{"compound": "AlInPSb", "space_group": "P3m1", "system": "(11-20) face, t_film = 4.2 Å", "method": "LAK", "electron affinity (EA) [eV]": 3.53}
{"compound": "Sc2PBi", "space_group": "R3m", "system": "neutral Bi self-interstitial (Bi_i), 28 atoms per supercell", "method": "PBEsol", "DOS near EF (about ±0.4 eV) [states/eV per atom]": 0.504}
{"compound": "Rb3As2", "space_group": "C2/c", "system": "(110) surface, 12.6 Å film", "method": "PBEsol", "surface energy per unit area [J m⁻²]": 0.21}
{"compound": "MnMoAs", "space_group": "F-43m", "method": "r2SCAN", "cell parameter a [angstrom]": 5.609, "density [g/cm³]": 8.500, "mean distance to the closest neighbouring atom [angstrom]": 2.429, "minimum interatomic distance [angstrom]": 2.429}
{"compound": "monoclinic Pt3Si", "system": "(110) face, t_film = 4.5 Å", "method": "HISS", "workfunction [eV]": 5.49}
{"compound": "GdNiO3", "space_group": "Pnma", "system": "(100) surface, 10.9 Å film", "method": "HISS", "highest spin magnetic moment among all atomic sites [μ_B]": 6.938}
{"compound": "Cd6Pb2Se5Te3", "space_group": "P1", "method": "RS-DDH", "computed widest DOS gap near the Fermi level EF [eV]": 1.487, "computed highest occupied to lowest unoccupied eigenvalue gap [eV]": 1.487}
{"compound": "SnGe6Si", "space_group": "P3m1", "system": "Bi at the Ge position (Bi_Ge) (site 8 of 12), substituted fraction x = 1/36", "method": "r2SCAN", "remark": "doubtful: two programs disagree under PBEsol", "c lattice constant [angstrom]": 26.87}
{"compound": "Al2Cu2Co", "space_group": "I4mm", "system": "(110) face, t_film = 6.3 Å", "method": "HISS", "net magnetization [Bohr magnetons per atom]": 0.36}
{"compound": "RhGe4", "space_group": "P3121", "system": "(10-10) face, t_film = 8.9 Å", "method": "r2SCAN+rVV10", "workfunction [eV]": 4.61}
{"compound": "Ge2As2Te5", "space_group": "P-3m1", "system": "Pt at the Te position (Pt_Te) (next to 3 As), 20% Pt doping", "method": "rVV10", "computed highest occupied to lowest unoccupied eigenvalue gap [eV]": 0.000}
{"compound": "AlIn2Mg9", "space_group": "P4/mmm", "system": "neutral Al on the In site (Al_In), 48 atoms per supercell", "method": "PBEsol", "DOS near EF (about ±0.4 eV) [states/eV per atom]": 0.407}
{"compound": "Zn3Hf3N", "space_group": "Fd-3m", "system": "Fe at the Zn position (Fe_Zn) (6-fold site), substituted fraction x = 1/12", "method": "r2SCAN", "cell parameter a [angstrom]": 11.93, "doped-site bond distance d_avg, averaged over the 6 nearest neighbours [angstrom]": 2.560, "relative variation of the volume per atom [%]": -0.296}
{"compound": "Ga3RhY3Si2", "space_group": "P-62m", "system": "(10-10) face, t_film = 5.9 Å", "method": "PET-OMat-S (machine-learned potential)", "surface energy per unit area [J m⁻²]": 1.14}
{"compound": "TiSn3S7Te", "space_group": "P3m1", "system": "Cl substituting for S (site 2 of 7), 1 in 21", "method": "r2SCAN+D3(BJ)", "substitutional energy [eV]": -0.10}
{"compound": "SnBa5S6", "space_group": "C2/m", "system": "(010) face, t_film = 13.3 Å", "method": "SCAN+rVV10", "ionization potential [eV]": 3.22}
{"compound": "CuAg2PS4", "space_group": "I-4", "system": "(100) face, t_film = 13.8 Å", "method": "r2SCAN", "surface energy per unit area [J m⁻²]": 0.42}
{"compound": "Ti3LaBa2O9", "space_group": "P2/m", "system": "Mo at the Ti position (Mo_Ti) (site 2 of 2), substituted fraction x = 1/6", "method": "r2SCAN", "cell parameter a [angstrom]": 5.638, "length of lattice vector b [angstrom]": 3.982, "c lattice constant [angstrom]": 8.924, "doped-site bond distance d_avg, averaged over the 6 nearest neighbours [angstrom]": 2.056, "relative variation of the volume per atom [%]": 1.063}
{"compound": "Ga2Ba3Ge2", "space_group": "Immm", "system": "Pb at the Ga position (Pb_Ga), substituted fraction x = 1/10", "method": "MACE-MPA-0 (machine-learned potential)", "substitutional energy [eV]": 0.38}
{"compound": "W4BaO12", "space_group": "Im-3m", "system": "Ti at the W position (Ti_W), substituted fraction x = 1/8", "method": "rev-vdW-DF2", "remark": "doubtful: it includes the strain energy of another functional's geometry", "substitutional energy [eV]": -1.82}
{"compound": "Ru4GeSi3", "space_group": "P4/mmm", "method": "PBEsol", "remark": "without LO-TO splitting", "ω_max(Γ) [cm^-1]": 464}
{"compound": "InSiO3", "space_group": "P-31m", "system": "(11-20) surface, 7.1 Å film", "method": "r2SCAN", "electron affinity (EA) [eV]": 4.54}
{"compound": "MnB", "space_group": "Cmcm", "system": "(100) face, t_film = 5.8 Å", "method": "r2SCAN", "mean distance to the closest neighbouring atom [angstrom]": 1.945, "vertical distance between the film's topmost and bottommost nuclei [angstrom]": 4.599, "minimum interatomic distance [angstrom]": 1.683}
{"compound": "MnCr2Se4", "space_group": "P-1", "system": "neutral Se interstitial, 28-atom cell, from the pure elements", "method": "r2SCAN", "remark": "doubtful: it includes the strain energy of another functional's geometry", "energy of formation [eV]": 4.43}
{"compound": "Rh17AgW6", "space_group": "C2", "method": "PBEsol", "DOS near EF (about ±0.4 eV) [states/eV per atom]": 0.699}
{"compound": "ZrCu2F8", "space_group": "I422", "system": "(101) face, t_film = 14.1 Å", "method": "r2SCAN+D3(BJ)-ATM", "ionization potential [eV]": 8.40}
{"compound": "AlRu4Ge5", "space_group": "Amm2", "method": "PET-OMat-S (machine-learned potential)", "enthalpy of formation [eV per atom]": -0.16}
{"compound": "Ti3VC3", "space_group": "Cmcm", "method": "vdW-DF-cx", "DOS near EF (about ±0.4 eV) [states/eV per atom]": 0.463}
{"compound": "Cs2RbFeF6", "space_group": "Fm-3m", "system": "Mn substituting for Fe, 1 in 4", "method": "HSE06", "remark": "doubtful", "computed widest DOS gap near the Fermi level EF [eV]": 3.373}
{"compound": "Ni9Ge2As", "space_group": "P4/mmm", "system": "In at the Ge position (In_Ge), substituted fraction x = 1/8", "method": "HSEsol", "remark": "doubtful: the average over energy may be far from the value at the Fermi level itself, and can even change the other way", "DOS near EF (about ±0.4 eV) [states/eV per atom]": 0.301}
{"compound": "AlNiYb", "space_group": "P-62m", "method": "r2SCAN", "remark": "doubtful", "DOS near EF (about ±0.2 eV) [states/eV per atom]": 1.490}
{"compound": "KCsSiH6", "space_group": "F-43m", "system": "neutral K self-interstitial (K_i), 72 atoms per supercell", "method": "LDA", "computed widest DOS gap near the Fermi level EF [eV]": 1.666, "computed highest occupied to lowest unoccupied eigenvalue gap [eV]": 0.000}